Calculated properties

| Compound | Case | Method | Remark | Result |
|---|---|---|---|---|
| cleavage of the Si–C bond in Si(CH$_{2}$SiH$_{3}$)F$_{2}$-CH$_{2}$SiH$_{3}$ (model cluster for SiC or SiCO) by aqueous OH⁻ | associative pathway, 3 additional explicit waters, etchant concentration 1 mol/L | r2SCAN-D4/SMD//B3LYP-D4 | this method missed its lab check; the change with temperature is unreliable | log10 of the Eyring rate constant per bond (s⁻¹) at 80 °C and 1 M etchant -3.9 |
| Ge–H bond cleavage by F⁻ in the germanium cluster model GeH(GeH$_{3}$)$_{2}$–H in aqueous solution | 3 additional explicit water molecules, 1 M etchant, direct pathway without adduct formation | ωB97M-V/C-PCM//B3LYP-D4 | this method missed its lab check; the change with temperature is unreliable; ωB97M-V's barriers for Ge and SiGe are far above those from measured etch rates | log10 of the Eyring rate constant per bond (s⁻¹) at 80 °C and 1 M etchant -14.4 |
| Si–N bond cleavage in Si(NHSiH$_{3}$)$_{2}$(OH)-NHSiH$_{3}$ (a silicon nitride cluster model) by OH⁻ with N(CH$_{3}$)$_{4}$⁺ in aqueous solution | reactants plus 3 explicit H2O, preformed etchant complex conc. 1 M, associative mechanism | ωB97M-V/C-PCM//B3LYP-D4 | this method missed its lab check; the change with temperature is unreliable; ωB97M-V's Si-N barriers are far below those from measured etch rates | log10 of the per-bond transition state theory rate in s⁻¹ at 80 °C with 1 M preformed etchant complex 3.0 |
| the aqueous cleavage of the Si-N bond of Si(NH2)3-N(SiH3)2 (a cluster model of silicon nitride) by H3PO4 with H3O⁺ | 3 further explicit waters, etchant at 1 mol/L, its parts already together, associative path | LC-ωPBE-D3(BJ)/SMD//B3LYP-D4 | this method missed its lab check; the change with temperature is unreliable; probably overstates the barrier, as another protonated group would leave first; ωB97M-V's Si-N barriers are far below those from measured etch rates | log10 of the per-bond transition state theory rate in s⁻¹ at 80 °C with 1 M preformed etchant complex 4.9; log10 of the per-bond transition state theory rate in s⁻¹ at 160 °C with 1 M preformed etchant complex 6.2 |